Computed values

Compound; Space group; Case; Method; E_strain [meV per atom]; ⟨σ_∥⟩ (tension positive) [GPa]
B1 N1; No. 216; under biaxial strain of -0.5% in the (111) plane; GFN1-xTB (tight binding); 0.963; -5.347